First-principles data

Task: estimate the vdW-DF-cx result for Tl₄OF₂ (I-42m).
Answer: computed ΔE (lowest direct gap − fundamental gap, free-standing 1L) 0.11 eV, single-layer E_vac − E_VBM (E_vac − EF for a metal) 5.11 eV, vacuum-level shift from one side of a freestanding layer to the other 0.00 eV, computed band gap shift of the free-standing single layer relative to the bulk 1.38 eV and areal magnetization of an isolated monolayer 0 μB per nm²

Q: What does r²SCAN+rVV10 give for radium copper nitride (RaCuN) (P4/mmm)?
A: The cell volume per atom is 21.3 Å³ per atom.

Task: estimate the r²SCAN+rVV10 result for barium lutetium indium telluride (BaLuInTe₄) (Pnma).
Answer: cell volume per atom 33.6 Å³ per atom

Q: What does r²SCAN+rVV10 give for the (0001) facet of magnesium platinum silicide (Mg₂PtSi) (P6₃/mmc)?
A: The specific surface energy is 1.05 J/m2.

When BiI3 (R-3) is measured, the band gap is 1.7 eV.
Task: estimate the an optimally tuned hybrid with spin-orbit coupling result for rhombohedral bismuth triiodide (R-3).
Answer: computed E_gap 2.13 eV

Q: What does r2SCAN meta-GGA give for Sr3Ga2O5Se (P4/mmm)?
A: The cell volume per atom is 15.1 Å³ per atom.

Q: What does an optimally tuned hybrid (PBE-based, with a spin-orbit correction) give for AgAlGeSe₄ (I-4)?
A: The computed smallest vertical gap minus fundamental gap at the optimally tuned hybrid level is 0.00 eV.

Q: What does r2SCAN meta-GGA give for lanthanum magnesium lead antimonide (LaMgPbSb) (P4/nmm)?
A: The density ρ is 7.09 g/cm3, the decomposition energy (negative if stable) is 88 meV/atom, the E_coh is 3.49 eV/atom and the DOS at EF is 0.36 per eV per atom.

Q: What does r2SCAN meta-GGA give for lead tin telluride (Pb₅Sn₄Te₁₀) (R-3m)?
A: The decomposition energy (negative if stable) is 33 meV/atom and the DOS at EF is 0.53 per eV per atom.

Q: What does r2SCAN meta-GGA give for the (201) surface of IrPtGe (Pnma)?
A: The workfunction is 5.09 eV.

Task: estimate the GGA-PBE result for the (001) surface of VMn (P4/nmm) (no spin).
Answer: workfunction 4.05 eV

Task: estimate the r²SCAN+rVV10 result for HfCl₂F₂ (I4/mmm).
Answer: cell volume per atom 23.8 Å³ per atom

Q: What does r2SCAN meta-GGA give for the (210) facet of Pt-Be compound PtBe (Pm-3m)?
A: The specific surface energy is 1.83 J/m2.

Task: estimate the r2SCAN meta-GGA result for BaGa2O4 (P21).
Answer: cell volume per atom 15.8 Å³ per atom

Task: estimate the HSE06+D3 result for KAs4O6Cl (P6/mmm).
Answer: computed lowest direct bandgap 4.85 eV, density ρ 3.79 g/cm3 and decomposition energy (negative if stable) -10 meV/atom

Q: What does r2SCAN meta-GGA give for barium aluminum germanide (BaAlGe) (P-6m2)?
A: The ΔHf is -0.57 eV/atom.

Task: estimate the G0W0 from r²SCAN result for perovskite potassium zinc fluoride.
Answer: min. Eg^dir (G0W0, r2SCAN start) 10.37 eV and Eg,dir − Eg (G0W0 on r2SCAN) 1.96 eV

Task: estimate the r²SCAN-D4 result for Si in FER-type silica with 4 Ge.
Answer: E_bind(CH₃CN) 72.0 kJ/mol, density ρ 2.15 g/cm3 and Df 3.7 Å

Task: estimate the GGA-PBEsol result for the C-polar (111) surface of zinc-blende SiC with CN at two-thirds of the sites and arsenic at the rest (remark: counted from the hydrogen-terminated face).
Answer: induced surface stress -6.38 N/m

Task: estimate the r2SCAN meta-GGA result for the (105) facet of lanthanum tantalum nitride (La₃Ta₂N₆) (I4/mmm).
Answer: specific surface energy 1.67 J/m2

Task: estimate the r²SCAN+rVV10 result for the CsCl-type ZrRh (111) surface.
Answer: workfunction 3.35 eV

Q: What does r2SCAN meta-GGA give for H at an interstitial site (Hᵢ) in ordered Ta₀.₈Nb₀.₂C (I4/m)?
A: The H–host binding energy for a single guest atom is -1.92 eV, the ΔV_rel(H_i) is 3.9 Å3 and the change in total cell magnetisation on addition of one hydrogen atom is 0.00 μ_B.

Q: What does band alignment in G0W0 (on r²SCAN's bands) give for the defect chalcopyrite cadmium gallium selenide (100) surface (I-4)?
A: The IP (G0W0) is 7.58 eV and the depth of the G0W0 conduction band minimum below the vacuum level at the most stable surface is 5.02 eV.

Q: What does DD-r²SCANH with spin-orbit coupling give for strontium bismuth gallium oxide (Sr₂BiGaO₆) (P2₁/c)?
A: The Eg^dir − Eg (DD-r2SCANH) is 0.03 eV.

Q: What does r2SCAN meta-GGA give for TiP-type HfAs (P63/mmc)?
A: The density ρ is 10.65 g/cm3, the decomposition energy (negative if stable) is -192 meV/atom, the E_coh is 5.77 eV/atom and the DOS at EF is 0.29 per eV per atom.

Q: What does r²SCAN+rVV10 give for RbAuB4N4 (Pmm2)?
A: The cell volume per atom is 14.4 Å³ per atom.

Task: estimate the r2SCAN meta-GGA result for zinc arsenate (P2₁/c).
Answer: ΔHf -1.52 eV/atom

Task: estimate the optB86b-vdW result for thallium gallium sulfide (Tl₃GaS₃) (P-1).
Answer: ΔHf -0.53 eV/atom

Q: What does r²SCAN+rVV10 give for Ni3Ag4Ge (P-3) (no spin)?
A: The ΔHf is -0.04 eV/atom.

Task: estimate the r²SCAN+rVV10 result for the RaSeS (011) surface (Fmmm).
Answer: specific surface energy 0.53 J/m2

Task: estimate the VASP (HSE06, coarse mesh) result for AlIn3Sb4 at −1.4% strain.
Answer: radiative recombination rate constant B 1.52 10⁻¹⁰ cm³/s, log10 of the direct Auger recombination coefficient for electrons -28.51 cm⁶/s, log10 of the direct Auger recombination coefficient for holes -28.78 cm⁶/s and lowest X- or L-valley energy relative to the Γ conduction-band minimum 0.296 eV

Task: estimate the HSE (33% exact exchange) result for AlN with 5% GaN, doped with 10^16.6 cm⁻³ Mg, grown at 1125 °C with anion share 1 and 10^0 bar of hydrogen, annealed at 1125 °C (remark: hydrogen from H2 or its compound with the anion, whichever gives it the lower chemical potential).
Answer: acceptor level measured from the valence-band edge 0.886 eV